formula	symmetry	case	method	remark	E<sub>vac</sub> − E<sub>VBM</sub> [eV]
ScRhZn4	F-43m	(110) surface, ending in half a plane of Zn over ScRhZn2, from the bulk band edges	DFT-r2SCAN	-	3.91
Bi<sub>4</sub>GeTe<sub>7</sub>	P-3m1	(0001)-oriented surface, terminated by Te over Bi, Te and Ge, from the bulk band edges	r2SCAN+rVV10	-	5.08
Sc2TiO5	Cmc21	(100) surface, ending in Sc2TiO5 over Sc2TiO5, from the bulk band edges	DFT-r2SCAN	-	6.47
Er<sub>3</sub>CuSnS<sub>7</sub>	P6<sub>3</sub>	(10-10)-oriented surface, terminated by half a layer of Cu over S, from the bulk band edges	DFT-HSE06	4f levels left out	6.51
CaCu<sub>2</sub>F<sub>8</sub>	I422	(101)-oriented surface, terminated by F over F, from the bulk band edges	DFT-HSE06	-	11.58
Cu<sub>2</sub>Al<sub>2</sub>TeS<sub>3</sub>	C2	(11-1)-oriented surface, terminated by Cu over 2 S, from the bulk band edges	DFT-r2SCAN	-	5.63
BaSn<sub>3</sub>O<sub>4</sub>	P-62c	(21-30)-oriented surface, terminated by Sn (out of Sn<sub>2</sub>O<sub>2</sub>) over Sn, 2 O, Sn (out of BaSnO), 2 O, 2 Sn (out of Sn<sub>2</sub>O<sub>2</sub>), Sn and BaO, from the bulk band edges	DFT-r2SCAN	-	5.06
ScGaO3	P63cm	(10-10) surface, ending in O over ScGaO, O and ScGaO3, from the bulk band edges	DFT-HSE06	-	7.04
CdZnS<sub>2</sub>	P-4m2	(001)-oriented surface, terminated by half a layer of Zn over S, from the bulk band edges	DFT-r2SCAN	-	5.94
Ca3MoO6	R-3	(01-12) surface, ending in CaO2 over Ca, from the bulk band edges	DFT-r2SCAN	-	4.89
Na<sub>2</sub>TiF<sub>6</sub>	P321	(10-10)-oriented surface, terminated by F over F, from the bulk band edges	DFT-r2SCAN	-	9.91
BaB<sub>12</sub>H<sub>12</sub>	P31c	(11-20)-oriented surface, terminated by half a layer of H over half a layer of H, half a layer of H, B, H, B, B, half a layer of H and B, from the bulk band edges	DFT-r2SCAN	-	7.94
MnTi<sub>2</sub>O<sub>4</sub>	I4<sub>1</sub>/a	(001)-oriented surface, terminated by half a layer of Mn over 2 O, from the bulk band edges	DFT-HSE06	-	4.56
C<sub>6</sub>H<sub>12</sub>Ga<sub>4</sub>O<sub>18</sub>P<sub>6</sub>	P-1	(011)-oriented surface, terminated by half a layer of O over O, P, H, GaHO, half a layer of O and C, from the bulk band edges	DFT-HSE06	-	11.38
CdZn<sub>3</sub>Te<sub>4</sub>	P-43m	(100)-oriented surface, terminated by half a layer of Zn over 2 Te, from the bulk band edges	r2SCAN+rVV10	-	5.24
Ga<sub>7</sub>AlP<sub>8</sub>	F-43m	(110)-oriented surface, terminated by Ga<sub>4</sub>P<sub>4</sub> over Ga<sub>3</sub>AlP<sub>4</sub>, from the bulk band edges	DFT-r2SCAN	-	5.59
NiGaCr<sub>4</sub>Se<sub>8</sub>	F-43m	(111)-oriented surface, terminated by half a layer of Cr over Ga, from the bulk band edges	DFT-HSE06	-	5.24
CaTiSiO5	C2/c	(100) surface, ending in O over O and CaTiSiO, from the bulk band edges	DFT-r2SCAN	-	7.37
Li2CaGeO4	I-42m	(101) surface, ending in half a plane of Ca over O, from the bulk band edges	DFT-HSE06	-	5.96
Cd3ZnO4	Pmn21	(100) surface, ending in CdZnO2 over O, from the bulk band edges	DFT-HSE06	-	6.87
Ge<sub>2</sub>SeS<sub>3</sub>	Cm	(40-1)-oriented surface, terminated by S over S, from the bulk band edges	DFT-HSE06	-	7.06
CaAlSiN<sub>3</sub>	P2<sub>1</sub>	(10-1)-oriented surface, terminated by N over Si, from the bulk band edges	DFT-r2SCAN	-	4.19
Sr<sub>3</sub>ZnPtO<sub>6</sub>	R-3c	(10-11)-oriented surface, terminated by O over SrZn, from the bulk band edges	DFT-r2SCAN	-	4.16
BaSi4O9	P-6c2	(11-22) surface, ending in O over 2 O, SiO, O, O and Si, from the bulk band edges	DFT-HSE06	-	8.52